DFT results

Ag$_2$TeCl$_6$ (space group R$\bar{3}$, #148), two-dimensional crystal, N = 2 layers / HSE06+D3(BJ) / calculated smallest valence-to-conduction band gap at the same k-point 3.590 eV / hole effective mass (harmonic mean over directions) 5.407 m_0
BaIn$_2$S$_2$Se$_2$ (space group Cccm, #66), P$_\text{S}$ center, 1/8 substitution / HSE03 / calculated HOMO-LUMO gap 1.184 eV / total spin moment m$_s$ of the cell 1 μ_B / maximum spin magnetic moment on a single atom 0.518 μ_B